In3AsS3 (Cm), temperature: 300, grain: 50 / Boltzmann equation in PET-MAD, on a structure that the potential relaxed and DFT didn't / average κL at 300 K (MLIP, BTE) 4.14 W/m-K / lattice thermal conductivity (LTC) along the highest-LTC direction, MLFF-based BTE, 300 K 5.84 W/m-K / smallest principal value of the MLIP-based BTE lattice thermal conductivity tensor at 300 K 2.18 W/m-K / ratio of largest to smallest principal lattice thermal conductivity at 300 K from the phonon Boltzmann equation with a machine-learnt potential 2.68 / MLIP-BTE average κ_lat at 300 K with no isotope scattering 4.15 W/m-K / mean ratio of phonon linewidth to phonon frequency at 300 K from the Boltzmann equation with MLIP force constants 1.68 %
barium scandium tin sulfide Ba2Sc2SnS6 (No. 2) / r²SCAN / bulk modulus B 40 GPa
zinc-blende magnesium selenide (No. 216), temperature: 300 / r²SCAN / max. principal κL (300 K, BTE, r2SCAN) 26.93 W/m-K / r2SCAN-BTE orientationally averaged lattice thermal conductivity at 300 K in the isotopically pure limit 29.90 W/m-K / 4-phonon to total scattering rate ratio for heat-carrying modes (phonon BTE, r2SCAN, 300 K) 15.6 % / mean free path above which phonons carry half of the heat at 300 K (Boltzmann transport, r²SCAN) 88.6 nm / r2SCAN-BTE κl ∥ a at 300 K 26.93 W/m-K / r2SCAN lattice thermal conductivity κL in the b direction at 300 K from the phonon Boltzmann equation 26.93 W/m-K
Cs2Hg2ZnSnSb4 (P42/mcm) / HSE / E_f -0.22 eV per atom